Calculations on La incorporated on the Ba sublattice in orthorhombic Ba2Au4Ga3Sb (No. 21) (1 in every 6 substituted) with LDA yield an electronic density of states near the Fermi level (within about 0.4 eV) of 0.511 states/eV per atom.

With GGA-PBEsol, we obtain for orthorhombic Mg2La3Au3Sn (No. 38) an electronic density of states near the Fermi level (within about 0.4 eV) of 0.650 states/eV per atom.

Calculations on Bi substituting for Ge in GeSi6C (Amm2) (1 in 4) with GGA-PBEsol yield an electronic density of states near the Fermi level (within about 0.4 eV) of 0.167 states/eV per atom.

With GGA-PBEsol, we obtain for Ni incorporated on the Rh sublattice (next to 6 Al and 3 U) in hexagonal URhAl (No. 189) (1 in every 9 substituted) an electronic density of states near the Fermi level (within about 0.4 eV) of 1.739 states/eV per atom, a DOS spin polarization near EF of 53.22 %, a total magnetic moment per cell of 15.84 Bohr magnetons and a largest local magnetic moment (spin contribution) of 1.557 Bohr magnetons.

Calculations on the neutral N interstitial in tetragonal Co2NiAl3 (No. 123) (supercell size: 24 atoms) with GGA-PBEsol yield an electronic density of states near the Fermi level (within about 0.4 eV) of 0.464 states/eV per atom.

Calculations on the neutral Ga vacancy in tetragonal CaAu2GaAl (No. 129) (supercell size: 30 atoms) with r²SCAN+D3(BJ) yield an electronic density of states near the Fermi level (within about 0.4 eV) of 0.411 states/eV per atom.

Calculations on In incorporated on the Ge sublattice (8-fold site) in tetragonal Sr5Ge3 (No. 140) (1 in every 12 substituted) with rVV10 yield an electronic density of states near the Fermi level (within about 0.4 eV) of 0.654 states/eV per atom.

Calculations on cubic VRu2Ga (No. 225) with HSE yield an electronic density of states near the Fermi level (within about 0.4 eV) of 0.061 states/eV per atom.